{"formula": "Ru2Rh", "sg": "C2/m", "xc": "DFT (r2SCAN)", "states at the Fermi level [per eV per atom]": 0.93}
{"formula": "PrRu4P12", "sg": "Im-3", "xc": "DFT (r2SCAN)", "states at the Fermi level [per eV per atom]": 0.25}
{"formula": "MoCr8", "sg": "I4/mmm", "xc": "DFT (r2SCAN)", "states at the Fermi level [per eV per atom]": 0.16}
{"formula": "Ru2MoAl", "sg": "P4/mmm", "xc": "DFT (r2SCAN)", "states at the Fermi level [per eV per atom]": 0.55}
{"formula": "K2Tl(CO3)2", "sg": "C2/m", "xc": "DFT (r2SCAN)", "states at the Fermi level [per eV per atom]": 0.085}
{"formula": "La3CoO7", "sg": "Cmcm", "xc": "r2SCAN+U", "states at the Fermi level [per eV per atom]": 0.20}
{"formula": "ScFe12", "sg": "I4/mmm", "xc": "DFT (r2SCAN)", "states at the Fermi level [per eV per atom]": 0.48}
{"formula": "CoPt9Cu2", "sg": "P4/mmm", "xc": "DFT (r2SCAN)", "states at the Fermi level [per eV per atom]": 0.79}
{"formula": "ZrTa2Al", "sg": "P4mm", "xc": "DFT (r2SCAN)", "states at the Fermi level [per eV per atom]": 0.70}
{"formula": "Sm2Co3Ge5", "sg": "Ibam", "xc": "DFT (r2SCAN)", "states at the Fermi level [per eV per atom]": 0.49}
{"formula": "Mg2Zr", "sg": "I4/mmm", "xc": "DFT (r2SCAN)", "states at the Fermi level [per eV per atom]": 0.35}
{"formula": "ScCu4P2", "sg": "R-3m", "xc": "DFT (r2SCAN)", "states at the Fermi level [per eV per atom]": 0.18}
{"formula": "La2Au2As3", "sg": "C2/m", "xc": "DFT (r2SCAN)", "states at the Fermi level [per eV per atom]": 0.025}
{"formula": "fcc yttrium", "xc": "DFT (r2SCAN)", "states at the Fermi level [per eV per atom]": 1.64}
{"formula": "AgRhAsO6", "sg": "P-31c", "xc": "DFT (r2SCAN)", "states at the Fermi level [per eV per atom]": 0.48}
{"formula": "Sr2Pd5Cu5", "sg": "Pmmm", "xc": "DFT (r2SCAN)", "states at the Fermi level [per eV per atom]": 0.30}